{"compound": "rupture of the Si–Si bond in Si(SiH3)2F-SiH3 (a cluster representing silicon) by hydrolysis in aqueous medium with H3PO4 as promoter", "system": "plus 3 explicit H2O, etchant conc. 1 M, proceeding associatively", "method": "LC-ωPBE-D3(BJ)/SMD//B3LYP-D4", "remark": "this method missed its lab check", "activation free energy at 25 °C (largest rise from the reactants or any earlier minimum) [kJ/mol]": 123.9, "log10(k_Eyring/s⁻¹) per bond at 25 °C with 1 mol/L etchant": -8.9}
{"compound": "Cl-Ge(100)(2×1) with one Ge-Cl bond on each dimer atom", "system": "one impact of a neutral 25 eV Ar atom, normal incidence, aimed 0.1 Å from the highest Ge atom, on a line passing 0.70 Å from an Cl 2.0 Å above the top and 0.10 Å from an Ge at the top, slab at 0 K, depths below the host's highest atom, negative above it", "method": "r2SCAN molecular dynamics", "remark": "one trajectory, not a mean", "depth of the projectile at t = 1.2 fs [Å]": -5.65, "depth of the projectile at t = 7.1 fs [Å]": -5.00, "depth of the projectile at t = 13 fs [Å]": -4.35, "depth of the projectile at t = 19.3 fs [Å]": -3.71, "depth of the projectile at t = 25.5 fs [Å]": -3.22, "depth of the projectile at t = 29.5 fs [Å]": -3.02}
{"compound": "alpha-Al2O3", "space_group": "R-3c", "system": "Mg on Al's site next to N on O's site, charge +1, C1 symmetry, local vibrational mode: the only one, mainly a stretch of O-N", "method": "PBEsol at r2SCAN's lattice", "remark": "its lab check passed, but had no case like this; may lie within the host's longitudinal optical band", "harmonic vibrational frequency [1/cm]": 894}
{"compound": "c-BN", "system": "Mg_B center, M_tot = 2 μ_B at q = +1, M_tot = 1 μ_B at q = 0", "method": "HISS", "remark": "this method missed its lab check", "ε(0/+) − E_v [eV]": 0.16, "E_c − ε(0/+) [eV]": 6.49}